Task: estimate the DFT-PBEsol result for a rocksalt MgO/ZnO (111) superlattice (repeating sequence of 2 then 2 cation planes, unstressed cell) (remark: not checked against measurements).
Answer: energy relative to 0.5 rock-salt MgO + 0.5 wurtzite ZnO 109.6 meV per formula unit